Calculated properties

Calculations on Ir₂Si [Pnma] (after r2SCAN structural relaxation, unit cell with b < a < c) with r2SCAN + Boltzmann transport with a constant mean free path (remark: not checked against measurements) yield a transverse orbital magnetoresistance ratio averaged over three axes for field times mean free path of 100 T nm of 1.6 %, a transverse orbital magnetoresistance ratio averaged over three axes for field times mean free path of 1000 T nm of 41 %, an ordinary (orbital) longitudinal magnetoresistance averaged over three axes at a field–mean-free-path product of 100 T nm of 0.93 % and an ordinary (orbital) longitudinal magnetoresistance averaged over three axes at a field–mean-free-path product of 1000 T nm of 21 %.

Calculations on Pb₂P₃O₁₀ [Cm] (r2SCAN cell and atomic positions, with b > a > c) with r2SCAN + Boltzmann transport with a constant mean free path (remark: not checked against measurements) yield a transverse orbital magnetoresistance ratio averaged over three axes for field times mean free path of 100 T nm of 1.3 %, a transverse orbital magnetoresistance ratio averaged over three axes for field times mean free path of 1000 T nm of 34 %, an ordinary (orbital) longitudinal magnetoresistance averaged over three axes at a field–mean-free-path product of 100 T nm of 0.45 % and an ordinary (orbital) longitudinal magnetoresistance averaged over three axes at a field–mean-free-path product of 1000 T nm of 14 %.

Calculations on Al₃Ir [P6₃/mmc] (DFT-r2SCAN optimised crystal structure) with HSE06 + Boltzmann transport with a constant mean free path (remark: not checked against measurements) yield a transverse orbital magnetoresistance ratio averaged over three axes for field times mean free path of 100 T nm of 0.41 %, a transverse orbital magnetoresistance ratio averaged over three axes for field times mean free path of 1000 T nm of 25 %, an ordinary (orbital) longitudinal magnetoresistance averaged over three axes at a field–mean-free-path product of 100 T nm of 0.077 % and an ordinary (orbital) longitudinal magnetoresistance averaged over three axes at a field–mean-free-path product of 1000 T nm of 2.6 %.

With HSE06 + Boltzmann transport with a constant mean free path, we obtain for Pd2In3 [P-3m1] (r2SCAN structure) (remark: not checked against measurements) a transverse orbital magnetoresistance ratio averaged over three axes for field times mean free path of 100 T nm of 1.0 %, a transverse orbital magnetoresistance ratio averaged over three axes for field times mean free path of 1000 T nm of 34 %, an ordinary (orbital) longitudinal magnetoresistance averaged over three axes at a field–mean-free-path product of 100 T nm of 0.50 % and an ordinary (orbital) longitudinal magnetoresistance averaged over three axes at a field–mean-free-path product of 1000 T nm of 11 %.

With PBEsol + Boltzmann transport with a constant mean free path, we obtain for TaH₂ [Fm-3m] (DFT-r2SCAN optimised crystal structure) (remark: not checked against measurements) a transverse orbital magnetoresistance ratio averaged over three axes for field times mean free path of 100 T nm of 0.44 %, a transverse orbital magnetoresistance ratio averaged over three axes for field times mean free path of 1000 T nm of 17 %, an ordinary (orbital) longitudinal magnetoresistance averaged over three axes at a field–mean-free-path product of 100 T nm of 0.10 % and an ordinary (orbital) longitudinal magnetoresistance averaged over three axes at a field–mean-free-path product of 1000 T nm of 3.9 %.

With LAK + Boltzmann transport with a constant mean free path, we obtain for SnTaS2 [P63/mmc] (r2SCAN structure) (remark: not checked against measurements) a transverse orbital magnetoresistance ratio averaged over three axes for field times mean free path of 100 T nm of 1.7 %, a transverse orbital magnetoresistance ratio averaged over three axes for field times mean free path of 1000 T nm of 24 %, an ordinary (orbital) longitudinal magnetoresistance averaged over three axes at a field–mean-free-path product of 100 T nm of 0.56 % and an ordinary (orbital) longitudinal magnetoresistance averaged over three axes at a field–mean-free-path product of 1000 T nm of 4.3 %.

With PBEsol + Boltzmann transport with a constant mean free path, we obtain for ScIr₃Si₇ [R-3c] (DFT-r2SCAN optimised crystal structure) (remark: not checked against measurements; its Fermi surface is small, so slight doping could change this greatly) a transverse orbital magnetoresistance ratio averaged over three axes for field times mean free path of 100 T nm of 2.2 %, a transverse orbital magnetoresistance ratio averaged over three axes for field times mean free path of 1000 T nm of 140 %, an ordinary (orbital) longitudinal magnetoresistance averaged over three axes at a field–mean-free-path product of 100 T nm of 0.49 % and an ordinary (orbital) longitudinal magnetoresistance averaged over three axes at a field–mean-free-path product of 1000 T nm of 12 %.

With r2SCAN + Boltzmann transport with a constant mean free path, we obtain for HfMo₂ [Fd-3m] (DFT-r2SCAN optimised crystal structure) (remark: not checked against measurements) a transverse orbital magnetoresistance ratio averaged over three axes for field times mean free path of 100 T nm of 0.51 %, a transverse orbital magnetoresistance ratio averaged over three axes for field times mean free path of 1000 T nm of 23 %, an ordinary (orbital) longitudinal magnetoresistance averaged over three axes at a field–mean-free-path product of 100 T nm of 0.11 % and an ordinary (orbital) longitudinal magnetoresistance averaged over three axes at a field–mean-free-path product of 1000 T nm of 3.7 %.

Calculations on LaNi [Cmcm] (r²SCAN meta-GGA geometry, axes labelled b, c, a from longest to shortest) with r2SCAN with spin–orbit coupling + Boltzmann transport with a constant mean free path (remark: not checked against measurements) yield a transverse orbital magnetoresistance ratio averaged over three axes for field times mean free path of 100 T nm of 1.5 %, a transverse orbital magnetoresistance ratio averaged over three axes for field times mean free path of 1000 T nm of 32 %, an ordinary (orbital) longitudinal magnetoresistance averaged over three axes at a field–mean-free-path product of 100 T nm of 0.79 % and an ordinary (orbital) longitudinal magnetoresistance averaged over three axes at a field–mean-free-path product of 1000 T nm of 17 %.

Calculations on YCuP₂ [P4/nmm] (DFT-r2SCAN optimised crystal structure) with PBEsol + Boltzmann transport with a constant mean free path (remark: not checked against measurements) yield a transverse orbital magnetoresistance ratio averaged over three axes for field times mean free path of 100 T nm of 1.1 %, a transverse orbital magnetoresistance ratio averaged over three axes for field times mean free path of 1000 T nm of 42 %, an ordinary (orbital) longitudinal magnetoresistance averaged over three axes at a field–mean-free-path product of 100 T nm of 0.26 % and an ordinary (orbital) longitudinal magnetoresistance averaged over three axes at a field–mean-free-path product of 1000 T nm of 2.3 %.

Calculations on Mg₃Au [P6₃cm] (DFT-r2SCAN optimised crystal structure) with LAK + Boltzmann transport with a constant mean free path (remark: not checked against measurements) yield a transverse orbital magnetoresistance ratio averaged over three axes for field times mean free path of 100 T nm of 8.2 %, a transverse orbital magnetoresistance ratio averaged over three axes for field times mean free path of 1000 T nm of 100 %, an ordinary (orbital) longitudinal magnetoresistance averaged over three axes at a field–mean-free-path product of 100 T nm of 4.4 % and an ordinary (orbital) longitudinal magnetoresistance averaged over three axes at a field–mean-free-path product of 1000 T nm of 39 %.

Calculations on RhSn₂ [Cmce] (r2SCAN-relaxed structure, b < c < a) with HSE06 + Boltzmann transport with a constant mean free path (remark: not checked against measurements) yield a transverse orbital magnetoresistance ratio averaged over three axes for field times mean free path of 100 T nm of 4.1 %, a transverse orbital magnetoresistance ratio averaged over three axes for field times mean free path of 1000 T nm of 110 %, an ordinary (orbital) longitudinal magnetoresistance averaged over three axes at a field–mean-free-path product of 100 T nm of 2.2 % and an ordinary (orbital) longitudinal magnetoresistance averaged over three axes at a field–mean-free-path product of 1000 T nm of 30 %.

With PBEsol + Boltzmann transport with a constant mean free path, we obtain for Zr9Pt11 [I4/m] (r2SCAN structure) (remark: not checked against measurements) a transverse orbital magnetoresistance ratio averaged over three axes for field times mean free path of 100 T nm of 3.7 %, a transverse orbital magnetoresistance ratio averaged over three axes for field times mean free path of 1000 T nm of 84 %, an ordinary (orbital) longitudinal magnetoresistance averaged over three axes at a field–mean-free-path product of 100 T nm of 1.8 % and an ordinary (orbital) longitudinal magnetoresistance averaged over three axes at a field–mean-free-path product of 1000 T nm of 30 %.

With r2SCAN + Boltzmann transport with a constant mean free path, we obtain for LuNiGa [Pnma] (after r2SCAN structural relaxation, unit cell with b < a < c) (remark: not checked against measurements) a transverse orbital magnetoresistance ratio averaged over three axes for field times mean free path of 100 T nm of 2.2 %, a transverse orbital magnetoresistance ratio averaged over three axes for field times mean free path of 1000 T nm of 46 %, an ordinary (orbital) longitudinal magnetoresistance averaged over three axes at a field–mean-free-path product of 100 T nm of 1.2 % and an ordinary (orbital) longitudinal magnetoresistance averaged over three axes at a field–mean-free-path product of 1000 T nm of 23 %.

With r2SCAN with spin–orbit coupling + Boltzmann transport with a constant mean free path, we obtain for NbTe₄ [P4/mcc] (DFT-r2SCAN optimised crystal structure) (remark: not checked against measurements; without dispersion, so weakly bound layers or chains may lie too far apart) a transverse orbital magnetoresistance ratio averaged over three axes for field times mean free path of 100 T nm of 1.2 %, a transverse orbital magnetoresistance ratio averaged over three axes for field times mean free path of 1000 T nm of 37 %, an ordinary (orbital) longitudinal magnetoresistance averaged over three axes at a field–mean-free-path product of 100 T nm of 0.69 % and an ordinary (orbital) longitudinal magnetoresistance averaged over three axes at a field–mean-free-path product of 1000 T nm of 23 %.

With HSE06 + Boltzmann transport with a constant mean free path, we obtain for Lu₅Si₃ [P6₃/mcm] (DFT-r2SCAN optimised crystal structure) (remark: not checked against measurements) a transverse orbital magnetoresistance ratio averaged over three axes for field times mean free path of 100 T nm of 1.8 %, a transverse orbital magnetoresistance ratio averaged over three axes for field times mean free path of 1000 T nm of 38 %, an ordinary (orbital) longitudinal magnetoresistance averaged over three axes at a field–mean-free-path product of 100 T nm of 0.66 % and an ordinary (orbital) longitudinal magnetoresistance averaged over three axes at a field–mean-free-path product of 1000 T nm of 12 %.

With r2SCAN + Boltzmann transport with a constant mean free path, we obtain for TiS [P-6m2] (DFT-r2SCAN optimised crystal structure) (remark: not checked against measurements) a transverse orbital magnetoresistance ratio averaged over three axes for field times mean free path of 100 T nm of 0.97 %, a transverse orbital magnetoresistance ratio averaged over three axes for field times mean free path of 1000 T nm of 67 %, an ordinary (orbital) longitudinal magnetoresistance averaged over three axes at a field–mean-free-path product of 100 T nm of 0.051 % and an ordinary (orbital) longitudinal magnetoresistance averaged over three axes at a field–mean-free-path product of 1000 T nm of 1.4 %.

Calculations on YGa₂ [P6/mmm] (DFT-r2SCAN optimised crystal structure) with r2SCAN with spin–orbit coupling + Boltzmann transport with a constant mean free path (remark: not checked against measurements; the lattice has imaginary phonons at 295 K in one or more functionals) yield a transverse orbital magnetoresistance ratio averaged over three axes for field times mean free path of 100 T nm of 0.67 %, a transverse orbital magnetoresistance ratio averaged over three axes for field times mean free path of 1000 T nm of 24 %, an ordinary (orbital) longitudinal magnetoresistance averaged over three axes at a field–mean-free-path product of 100 T nm of 0.26 % and an ordinary (orbital) longitudinal magnetoresistance averaged over three axes at a field–mean-free-path product of 1000 T nm of 12 %.

With LAK + Boltzmann transport with a constant mean free path, we obtain for Zr3Cu4Si4 [Immm] (r2SCAN structure, axes a < b < c) (remark: not checked against measurements) a transverse orbital magnetoresistance ratio averaged over three axes for field times mean free path of 100 T nm of 1.6 %, a transverse orbital magnetoresistance ratio averaged over three axes for field times mean free path of 1000 T nm of 46 %, an ordinary (orbital) longitudinal magnetoresistance averaged over three axes at a field–mean-free-path product of 100 T nm of 0.87 % and an ordinary (orbital) longitudinal magnetoresistance averaged over three axes at a field–mean-free-path product of 1000 T nm of 18 %.

With r2SCAN with spin–orbit coupling + Boltzmann transport with a constant mean free path, we obtain for CsCl-type CaHg [Pm-3m] (DFT-r2SCAN optimised crystal structure) (remark: not checked against measurements) a transverse orbital magnetoresistance ratio averaged over three axes for field times mean free path of 100 T nm of 0.92 %, a transverse orbital magnetoresistance ratio averaged over three axes for field times mean free path of 1000 T nm of 27 %, an ordinary (orbital) longitudinal magnetoresistance averaged over three axes at a field–mean-free-path product of 100 T nm of 0.085 % and an ordinary (orbital) longitudinal magnetoresistance averaged over three axes at a field–mean-free-path product of 1000 T nm of 2.9 %.

Calculations on CaZnSn [P6₃mc] (DFT-r2SCAN optimised crystal structure) with r2SCAN with spin–orbit coupling + Boltzmann transport with a constant mean free path (remark: not checked against measurements) yield a transverse orbital magnetoresistance ratio averaged over three axes for field times mean free path of 100 T nm of 2.0 %, a transverse orbital magnetoresistance ratio averaged over three axes for field times mean free path of 1000 T nm of 110 %, an ordinary (orbital) longitudinal magnetoresistance averaged over three axes at a field–mean-free-path product of 100 T nm of 0.25 % and an ordinary (orbital) longitudinal magnetoresistance averaged over three axes at a field–mean-free-path product of 1000 T nm of 6.2 %.

Calculations on HfCo₃B₂ [P6/mmm] (DFT-r2SCAN optimised crystal structure) with LAK + Boltzmann transport with a constant mean free path (remark: not checked against measurements; the lattice has imaginary phonons at 295 K in one or more functionals) yield a transverse orbital magnetoresistance ratio averaged over three axes for field times mean free path of 100 T nm of 2.1 %, a transverse orbital magnetoresistance ratio averaged over three axes for field times mean free path of 1000 T nm of 42 %, an ordinary (orbital) longitudinal magnetoresistance averaged over three axes at a field–mean-free-path product of 100 T nm of 1.2 % and an ordinary (orbital) longitudinal magnetoresistance averaged over three axes at a field–mean-free-path product of 1000 T nm of 20 %.

Calculations on PdSb2 [Pa-3] (r2SCAN structure) with r2SCAN + Boltzmann transport with a constant mean free path (remark: not checked against measurements) yield a transverse orbital magnetoresistance ratio averaged over three axes for field times mean free path of 100 T nm of 3.7 %, a transverse orbital magnetoresistance ratio averaged over three axes for field times mean free path of 1000 T nm of 120 %, an ordinary (orbital) longitudinal magnetoresistance averaged over three axes at a field–mean-free-path product of 100 T nm of 0.92 % and an ordinary (orbital) longitudinal magnetoresistance averaged over three axes at a field–mean-free-path product of 1000 T nm of 11 %.

With PBEsol + Boltzmann transport with a constant mean free path, we obtain for CsCl-type CaTl [Pm-3m] (r2SCAN structure) (remark: not checked against measurements) a transverse orbital magnetoresistance ratio averaged over three axes for field times mean free path of 100 T nm of 1.5 %, a transverse orbital magnetoresistance ratio averaged over three axes for field times mean free path of 1000 T nm of 29 %, an ordinary (orbital) longitudinal magnetoresistance averaged over three axes at a field–mean-free-path product of 100 T nm of 0.41 % and an ordinary (orbital) longitudinal magnetoresistance averaged over three axes at a field–mean-free-path product of 1000 T nm of 4.8 %.